crystal, symmetry, theory, enthalpy of formation [eV/atom]
AlAg₂GeS₄, #82, r2SCAN, -0.49
SrRh2Zn, R-3m, r2SCAN, -0.34
Ir₃Rh₂Mo₃, #71, r2SCAN, -0.26
CoSeCl, #11, r²SCAN+rVV10, -0.65
NiAgCl₄, #10, r²SCAN+U+rVV10, -0.73
W₃V₂Ta₃, #71, r2SCAN, -0.06
KFeCO₇P, #4, r²SCAN+U, -1.91
Al₆PdLa, #123, r2SCAN, -0.54